Within r2SCAN with a full core hole, an O atom (of a hydroxyl; neighbours Ga at 1.93 Å (which has 4 O), Zn at 2.00 Å (4 O), Ga at 2.29 Å (5 O); H at 0.968 Å; 0.97 Å from the defect) at interstitial H (charge +1; as a hydroxyl; nearest metals Ga at 2.5 Å, Zn at 2.5 Å, Ga at 2.7 Å, Ga at 3.4 Å and In at 3.4 Å) in a-InGaZnO₄ (cooling rate 270 K/ps) (remark: such values missed their lab check; a learned potential made the glass) is found to have a shift in the O K-edge absorption threshold with respect to the same atom without the defect of 1.34 eV and a change in oxygen K-edge X-ray absorption centroid energy from that of the same atom without the defect of 0.57 eV.